Computed values

r²SCAN0 predicts that ilmenite-type magnesium metagermanate has a ΔH_f of -2.38 eV atom⁻¹. When MgGeO3 (phase not stated) is measured, the formation enthalpy is -1208.3 kJ/mol (298 K). r²SCAN+rVV10 gives Ti4NiBe (P4/mmm) a ΔH_f of -0.18 eV atom⁻¹. r²SCAN gives MnNi3Be2 (P4/mmm) a ΔH_f of -0.40 eV atom⁻¹. r²SCAN+rVV10 gives CdLaSbO (P4/nmm) a ΔH_f of -1.94 eV atom⁻¹. r²SCAN gives Ir₃Y₂Si₅ (Cmc2₁) a ΔH_f of -0.89 eV atom⁻¹. GGA-PBE predicts that CuNiTi (I4mm) has a ΔH_f of -0.32 eV atom⁻¹. r²SCAN+rVV10 predicts that CsBeVO4 (F-43m) has a ΔH_f of -2.72 eV atom⁻¹. r²SCAN gives NiTa₃Si₂C (Fd-3m) (spin-unpolarized) a ΔH_f of -0.61 eV atom⁻¹.